According to DFT (LDA), the (112̄0) surface of trigonal RuIrPd in P3m1, No. 156 (5.4 Å slab) has a WF of 4.97 eV.

At the r2SCAN+D3(BJ)-ATM level, the (0 0 1) surface of orthorhombic BaCuGa₂ in Cmcm, No. 63 (10.6 Å slab) shows a WF of 3.46 eV.

According to DFT-r2SCAN, the (1 1 0) surface of tetragonal YZrN₂ in P4/mmm, No. 123 (7.0 Å slab) has a WF of 1.74 eV.

According to DFT (LDA), the (1 1 0) surface of cubic Ti₂NbIn in Fm3̄m, No. 225 (4.6 Å slab) has a WF of 4.23 eV.

According to HSE03, the (0 1 0) surface of orthorhombic Ru₃GaAl₂ in Cmmm, No. 65 (19.0 Å slab) has a WF of 4.87 eV.

At the DFT-HSE06 level, the (1 0 0) surface of tetragonal VPt₇ in I4/mmm, No. 139 (3.9 Å slab) shows a WF of 5.51 eV.

According to r2SCAN+D3(BJ)-ATM+SOC, the (1 1 0) surface of tetragonal Hf₂NbCN₂ in I4mm, No. 107 (4.5 Å slab) has a WF of 2.60 eV.

According to DFT-r2SCAN, a (10-10) film of Zr3C2N (about 8 Å thick ({211} on the underlying cubic axes), with B for the outermost C) has a WF of 3.93 eV.

According to vdW-DF3-opt1, a (001) film of MgV5Ru6 (about 13 Å thick ({110} on the underlying cubic axes)) has a WF of 5.04 eV.

According to DFT-PBEsol, a thin film exposing the (100) face of Pd₅Au₇ (~13 Å thick ({10-12} of the parent hexagonal lattice), outermost Au replaced by Ni) has a WF of 5.17 eV.

According to DFT-PBEsol, a (110) film of TiNbMnRu (about 9 Å thick) has a WF of 4.59 eV.

According to DFT-HSE06, the (1 0 0) surface of tetragonal SrCa₂Ga₂ in P4/mbm, No. 127 (12.3 Å slab) has a WF of 2.49 eV.

According to DFT-HSE06, the (1 1 0) surface of cubic CaScZnGa in F4̄3m, No. 216 (12.2 Å slab) has a WF of 3.40 eV.

At the r2SCAN+rVV10 level, the (1 1 0) surface of cubic Mn₂ZnGa in Fm3̄m, No. 225 (6.2 Å slab) shows a WF of 4.56 eV.

At the HSE12 level, the (1 0 1) surface of tetragonal Zr₄PtSi in P4/mcc, No. 124 (4.2 Å slab) shows a WF of 3.70 eV.

At the DFT-PBEsol level, the (101̄0) surface of trigonal Rh₂NiZn₃ in P3̄m1, No. 164 (10.8 Å slab) shows a WF of 4.68 eV.